First-principles data

## reaction Ti(cyclo[CCHCHCHCH])Cl3* → TiCl3* + cyclo[CCHCHCHCH]* on Si-terminated TiSi(210) (axes b < c < a)
harmonic transition-state theory on optB88-vdW//rev-vdW-DF2 results
remark: the same calculation in rev-vdW-DF2 missed its lab check on barriers; a bond is so stretched that an adsorbate may be little more than its pieces
log10 k_fwd (s⁻¹) at 200 °C: 11.3
log10 k_fwd (s⁻¹) at 300 °C: 11.6
log10 k_fwd (s⁻¹) at 400 °C: 11.8

## CHOH dissociation into CH and OH on the Al-terminated (110) surface of γ-TiAl
harmonic transition-state theory on rev-vdW-DF2 results
remark: this method missed its lab check on barriers
log10 k_fwd (s⁻¹) at 200 °C: 12.8
log10 k_fwd (s⁻¹) at 300 °C: 12.8
log10 k_fwd (s⁻¹) at 400 °C: 12.8
log₁₀(k_−1/s⁻¹), reverse step, per site with θ = 1 for each reacting adsorbate, T = 300 °C: -6.2

## Ta(NH)I₂* isomerization to Ta(HI)NI* on ε-TaN(101̄1) (N termination)
harmonic transition-state theory on optB88-vdW//rev-vdW-DF2 results
remark: the same calculation in rev-vdW-DF2 missed its lab check on barriers
log10 k_fwd (s⁻¹) at 200 °C: -13.1
log10 k_fwd (s⁻¹) at 300 °C: -8.4
log10 k_fwd (s⁻¹) at 400 °C: -5.1
log10 of the reverse rate coefficient in s⁻¹ at 300 °C: 7.4

## reaction AlH3(N(CH3)3)* → AlH2(N(CH3)3)* + H* on Al-terminated θ-CuAl2(001)
harmonic transition-state theory on r2SCAN+rVV10//rev-vdW-DF2 results
remark: the same calculation in rev-vdW-DF2 missed its lab check on barriers
log10 k_fwd (s⁻¹) at 200 °C: 7.0
log10 k_fwd (s⁻¹) at 300 °C: 8.2
log10 k_fwd (s⁻¹) at 400 °C: 9.0
log₁₀(k_−1/s⁻¹), reverse step, per site with θ = 1 for each reacting adsorbate, T = 300 °C: 11.0
log10 of the reactive sticking coefficient at 300 °C: 0.0

## decomposition of surface-bound CCHCHCCHCHC to surface-bound CCHCHCCHCC and hydrogen adatom on Rh(211)
harmonic transition-state theory on optB88-vdW//rev-vdW-DF2 results
remark: the same calculation in rev-vdW-DF2 missed its lab check on barriers
log10 k_fwd (s⁻¹) at 200 °C: 0.8
log10 k_fwd (s⁻¹) at 300 °C: 3.0
log10 k_fwd (s⁻¹) at 400 °C: 4.6
log₁₀(k_−1/s⁻¹), reverse step, per site with θ = 1 for each reacting adsorbate, T = 300 °C: 8.0

## reaction Hf(N(CH3)2)2(NH)* → Hf(N(CH3)2)(NH)* + N(CH3)2* on Hf/N-terminated HfN(100)
harmonic transition-state theory on RPBE//rev-vdW-DF2 results
remark: the program warned about an electronic state
log10 k_fwd (s⁻¹) at 200 °C: -1.7
log10 k_fwd (s⁻¹) at 300 °C: 0.9
log10 k_fwd (s⁻¹) at 400 °C: 2.7
log₁₀(k_−1/s⁻¹), reverse step, per site with θ = 1 for each reacting adsorbate, T = 300 °C: -0.3

## decomposition of surface-bound HCOO to surface-bound HCO and oxygen adatom on Ru(0001)
harmonic transition-state theory on rev-vdW-DF2 results
remark: this method missed its lab check on barriers
log10 k_fwd (s⁻¹) at 200 °C: 3.4
log10 k_fwd (s⁻¹) at 300 °C: 5.0
log10 k_fwd (s⁻¹) at 400 °C: 6.1
log₁₀(k_−1/s⁻¹), reverse step, per site with θ = 1 for each reacting adsorbate, T = 300 °C: 3.3

## SiHI₃_ads → SiI₃_ads + H_ads on silicon-terminated NiSi₂(111)
harmonic transition-state theory on optB88-vdW//rev-vdW-DF2 results
remark: the same calculation in rev-vdW-DF2 missed its lab check on barriers
log10 k_fwd (s⁻¹) at 200 °C: 8.5
log10 k_fwd (s⁻¹) at 300 °C: 9.3
log10 k_fwd (s⁻¹) at 400 °C: 9.9
log₁₀(k_−1/s⁻¹), reverse step, per site with θ = 1 for each reacting adsorbate, T = 300 °C: 0.7
log10 of the reactive sticking coefficient at 300 °C: -1.3

## reaction cyclo[CCCHCHCH]* → CCHCHCHC* on Mo(110) precovered with 10.7 O per nm², cell cross-section 1.12 nm^2
harmonic transition-state theory on RPBE//rev-vdW-DF2 results
remark: the layer has a lower arrangement that the search missed; the barrier may be far too high, as the path may not begin at the reactant's lowest pose; the layer rearranges into a higher form than its reference, and a lower one may exist
log10 k_fwd (s⁻¹) at 200 °C: 0.2
log10 k_fwd (s⁻¹) at 300 °C: 2.5
log10 k_fwd (s⁻¹) at 400 °C: 4.1

## the reaction chain-C6* → 2 CCC* on Si-terminated Mo3Si(110), chain-C6: a chain of bare carbon atoms
harmonic transition-state theory on optB88-vdW//rev-vdW-DF2 results
remark: the same calculation in rev-vdW-DF2 missed its lab check on barriers; a much lower path may exist
log10 k_fwd (s⁻¹) at 200 °C: -7.8
log10 k_fwd (s⁻¹) at 300 °C: -3.9
log10 k_fwd (s⁻¹) at 400 °C: -1.2
log₁₀(k_−1/s⁻¹), reverse step, per site with θ = 1 for each reacting adsorbate, T = 300 °C: 0.8

## dissociation of adsorbed cyclo[CH(SiI)CHCHCHCH] into adsorbed Cp and SiI on the Si-terminated (101̄1) surface of hexagonal MoSi₂
harmonic transition-state theory on r2SCAN+rVV10//rev-vdW-DF2 results
remark: the same calculation in rev-vdW-DF2 missed its lab check on barriers; the surface itself rearranges
log10 k_fwd (s⁻¹) at 200 °C: 1.9
log10 k_fwd (s⁻¹) at 300 °C: 3.9
log10 k_fwd (s⁻¹) at 400 °C: 5.4
log₁₀(k_−1/s⁻¹), reverse step, per site with θ = 1 for each reacting adsorbate, T = 300 °C: 6.8

## reaction H2* → 2 H* on Ru/Si-terminated CsCl-type RuSi(110)
harmonic transition-state theory on RPBE//rev-vdW-DF2 results
log10 k_fwd (s⁻¹) at 200 °C: 12.6
log10 k_fwd (s⁻¹) at 300 °C: 12.7
log10 k_fwd (s⁻¹) at 400 °C: 12.8
log₁₀(k_−1/s⁻¹), reverse step, per site with θ = 1 for each reacting adsorbate, T = 300 °C: 11.6
log10 of the reactive sticking coefficient at 300 °C: -1.3